{"compound": "hexagonal lanthanum(III) oxide", "system": "point defect Ti_{La}, spin-1/2 center with charge +2, near-Cs symmetry", "method": "r2SCAN on HSE06 geometries", "total lanthanum spin population [electrons]": -0.01, "total oxygen spin population [electrons]": 1.02, "total titanium spin population [electrons]": -0.01}
{"compound": "monoclinic zirconium oxide", "system": "Vac_{O}–La_{Zr} complex, S = 1/2 center of charge 0 and roughly C1 symmetry, on the O site coordinated by 3 Zr at 2.09 Å on average", "method": "HSE06", "total lanthanum spin population [electrons]": 0.19, "total oxygen spin population [electrons]": 0.29, "total zirconium spin population [electrons]": 0.52}